{"compound": "F₆KPdRb₂", "space_group": "I4/m", "method": "PBEsol", "density of states within about 0.4 eV of the Fermi level [states/eV per atom]": 0.303, "shear modulus (Hill average) [GPa]": 11.78, "Young's modulus (Hill average) [GPa]": 31.87, "elastic constant C11 [GPa]": 48.90, "elastic constant C12 [GPa]": 30.38, "elastic constant C13 [GPa]": 23.03}
{"compound": "Cu₂GaNi₂Zr", "space_group": "Imm2", "method": "LDA", "density of states within about 0.4 eV of the Fermi level [states/eV per atom]": 0.582}
{"compound": "AlMgNi₂", "space_group": "P4/mmm", "method": "TM", "density of states within about 0.4 eV of the Fermi level [states/eV per atom]": 0.505}
{"compound": "Sc6BiSbPS3", "space_group": "C2", "method": "rev-vdW-DF2", "density of states within about 0.4 eV of the Fermi level [states/eV per atom]": 0.450}
{"compound": "Mn2FePb", "space_group": "P4/mmm", "method": "WC", "density of states within about 0.4 eV of the Fermi level [states/eV per atom]": 0.919, "spin polarisation near the Fermi level [%]": -20.21, "largest spin moment on one atom [μB]": 2.748}
{"compound": "CGe₂Pb₂Sn₃", "space_group": "R3m", "method": "HSE06", "density of states within about 0.4 eV of the Fermi level [states/eV per atom]": 0.197}
{"compound": "CoIn₄", "space_group": "I4/mmm", "method": "r2SCAN", "density of states within about 0.4 eV of the Fermi level [states/eV per atom]": 0.768, "highest zone-centre vibration of the computed cell [cm⁻¹]": 200.6}
{"compound": "CoGe₄", "space_group": "Ccce", "method": "r2SCAN", "remark": "doubtful", "density of states within about 0.4 eV of the Fermi level [states/eV per atom]": 0.407, "shear modulus (Hill average) [GPa]": 65.48, "Young's modulus (Hill average) [GPa]": 162.7, "highest zone-centre vibration of the computed cell [cm⁻¹]": 274.8, "Poisson's ratio (Hill average)": 0.242, "longitudinal speed of sound in a polycrystal [km/s]": 5.232}